Calculated properties

formula	space group	case	method	dNN(Sr–Ge) at q = 0 [Å]	Sr dopant offset from the lattice site at q = 0 [Å]	dNN(Sr–Ge) at q = -1 [Å]	Sr dopant offset from the lattice site at q = -1 [Å]	dNN(Sr–Ge) at q = -2 [Å]	Sr dopant offset from the lattice site at q = -2 [Å]
diamond-cubic Ge	Fd-3m	Sr on Ge's site	r2SCAN	2.81	1.36	2.82	1.32	2.86	1.26